Computed values

Q: What does PET-MAD corrected by r2SCAN, by classical dynamics give for Lu3Al5O12 (Ia-3d) (element: O, temperature: 1300, vacancies: 2)?
A: The log10 of O's tracer diffusion coefficient (or its upper limit) at 1300 K with 2% of its sites empty, in dynamics under a potential corrected by DFT is -7.38 cm²/s, the log10 of O's ionic conductivity (or its upper limit) at 1300 K with 2% of its sites empty, in dynamics under a potential corrected by DFT is -1.76 S/cm and the activation energy of O's diffusion with 2% of its sites empty, in dynamics under a potential corrected by DFT is 0.68 eV.